KSb<sub>4</sub>F<sub>13</sub> (I4/m, #87) by r2SCAN+D3 → ρ 4.61 g/cm3, energy above the convex hull of competing phases 64 meV atom⁻¹ [expt.: KSb4F13 (I-4): density 4.32 g/cm³ (measured density)]
Lu(BF<sub>4</sub>)F<sub>2</sub> (Pca2<sub>1</sub>, #29) by r2SCAN, of the electrons alone, at long wavelengths → refr. index 1.428, birefringence 0.031